Simulation summary

B3LYP predicts that Ti3AlTbCa3O12 (space group Ibca) (remark: 4f levels left out) has a computed energy band gap of 4.40 eV.